CrLa2O4 (I4/mmm, tetragonal) | vdW-DF2 | density of states within about 0.2 eV of the Fermi level: 0.386 states/eV per atom | spin polarisation near the Fermi level: -59.25 % | largest spin moment on one atom: 2.273 μB